First-principles data

Calculations on Ru(acac)2(CO)2* → Ru(acac)(CO)2* + acac* on Ru(10-15) with 5.9 CO nm⁻² preadsorbed (1.69 nm² cell, acac: acetylacetonate) with harmonic transition-state theory on r2SCAN+rVV10//rev-vdW-DF2 (remark: the same calculation in rev-vdW-DF2 missed its lab check on clean surfaces' barriers; DFT didn't follow the whole path; may be too fast, as any rise to the separated fragments isn't counted) yield a log10(k_f/s⁻¹) at 200 °C of -0.8, a log10(k_f/s⁻¹) at 300 °C of 2.0 and a log10(k_f/s⁻¹) at 400 °C of 3.9. Calculations on O vacancy with 2 added H atoms near the amorphous ZrO2/amorphous Al2O3 interface (0.1 Å into the a-Al2O3 from interface 1) with HISS (remark: one site in one model; a metastable level in HSE06; the passivant doesn't stay bonded at the defect; the defect moves or rebonds away from this site; its depth differs with its charge; the same calculation in HSE06 missed its lab check) yield a defect level (+4/+3) above E_V of a-ZrO2 of 4.59 eV. With HISS, we obtain for an N dangling bond (backed by two Si) with added F near the interface of nitrided SiO2 on Si0.75Ge0.25(110) strained to Si (0.2 Å into the Si0.75Ge0.25 from interface 2) (remark: one site in one model; shallow levels aren't counted; a lower structure may be missing) a stable charge from the valence band maximum to the conduction band minimum of Si0.75Ge0.25 of 0.00 e. With LAK on r2SCAN geometries, we obtain for an O atom (bonded to 2 In and 2 Ga at 1.85 to 2.38 Å) in a-In–Ga–Zn–O with cation ratio In:Ga:Zn = 2:3:1 (defect-free quenched configuration #7) (remark: such values missed their lab check; a learned potential made the glass) a C_Q(¹⁷O) of -3.85 MHz. Calculations on the reaction Sn* + 4 F* + 3 HNMe2(g) → Sn vacancy + SnF(NMe2)3(g) + 3 HF(g) at a top Sn atom (originally bonded to 5 O and 1 F) on fluorinated rutile SnO2(110) (9.3 F/nm²) (surface unit cell of 1.29 nm²) with RPBE//r2SCAN+rVV10 (remark: r2SCAN+rVV10 missed its lab check on which materials etch; sensitive to the slab's thickness) yield an overall reaction energy per removed atom of 4.58 eV. Calculations on interstitial O2 in an amorphous In–Ga–Zn oxide with atomic ratio In:Ga:Zn = 1:3:2 (mean of void-adjacent sites) with r2SCAN + transition-state theory (remark: a learned potential made the glass; not checked against measurements; it may sooner change its charge at most sites; a lower hop is often missed; one hop doesn't show how mobile it is) yield a log₁₀(k/s⁻¹) of the lowest-barrier O2 migration hop at 100 °C, q = 0 of -11.5, a log₁₀(k/s⁻¹) of the lowest-barrier O2 migration hop at 250 °C, q = 0 of -4.7 and a log₁₀(k/s⁻¹) of the lowest-barrier O2 migration hop at 400 °C, q = 0 of -0.9. With r2SCAN-D4//ωB97X-D3(BJ), we obtain for the reactant-side complex (gas-phase ligand exchange, Pt(CH2CHCH2)2 + Si2H6 → PtH(CH2CHCH2) + CH2CHCH2SiH2SiH3) (spin multiplicity 1) (remark: not checked against measurements) an enthalpy change from the free reactants at 298 K of -43.9 kJ/mol. Calculations on cleavage of the B–N bond between B(NH2)2 and NHB(NH2)2 by F⁻ (aq), cluster model of BN (explicit solvation by 3 further H2O, 1 mol dm⁻³ etchant, by an associative mechanism) with DLPNO-CCSD(T)/CBS//B3LYP-D4 plus ωB97M-V/SMD solvation (remark: this method missed its lab check) yield a G_rel of the product complex (25 °C, reference: infinitely separated reactants) of 55.4 kJ/mol. With HISS + one-dimensional multiphonon theory with HSE06 coupling, we obtain for N on O's site in cubic Y2O3 [Ia-3] (net spin 2 μB at charge +3 and 1 μB at charge +2) (remark: it has rearranged away from the named sites; one charge is never the lowest (negative U); the host also self-traps holes; the repulsion is overstated; such values missed their lab check badly, and real capture can be far faster) a hole capture cross-section σ_p at 300 K via direct multiphonon emission, defect charge q = +2 before capture of 2.6e-22 cm². With B3LYP-D4/C-PCM, we obtain for the first transition state in the aqueous cleavage of the Si-H bond of Si-H on the dimer of a nine-atom cage cut from Si(100) and capped with H (a cluster model of silicon) by HF2⁻ with NH4⁺ (3 further explicit waters, etchant at 1 mol/L, its parts already together, associative path; at this point: Si-F forms and 2 H transfers) (remark: the vibrations don't confirm a saddle) a length of the Si–H bond to the leaving group of 1.492 Å, a forming Si–F bond distance of 1.807 Å and a ∠(incoming group···central atom–leaving group) of 89 °. With RPBE + harmonic transition-state theory on rescaled r2SCAN geometries and vibrations, we obtain for argon hopping between interstitial positions in IrAl [Pm-3m] (remark: not checked against measurements; the real crystal is probably full of vacancies, unlike this ideal one; the small cell strains the interstitial, raising its energy; the small cell strains the saddle, raising its energy; most of the impurity would be trapped at vacancies, so a measured diffusivity would be lower) a log₁₀ D (D in m²/s) at 100 °C of -11.1, a log₁₀ D (D in m²/s) at 400 °C of -9.3, a log₁₀ D (D in m²/s) at 800 °C of -8.4, an activation energy for diffusion from the Arrhenius slope at 400 °C of 0.31 eV and a log10 of the diffusion pre-exponential factor D_0 (m²/s) at 400 °C of -7.0. With HSE06 ΔSCF, we obtain for an added Cl atom (bonded to 1 Al at 2.32 Å; 0.2 Å into the GaAs from the interface) at an As dangling bond (backed by two Ga) with added Cl (charge 0; 0.5 Å into the GaAs from the interface) in a stack of Al2O3 on GaAs(001) with As termination (remark: atoms' shifts narrowly missed their lab check; one small model of the interface; the passivant doesn't stay bonded at the defect; the defect has rebonded away from its first site) a Cl 2p3/2 line position on the binding-energy scale (GaAs VBM at zero, calibrated to one measured line) of 197.89 eV.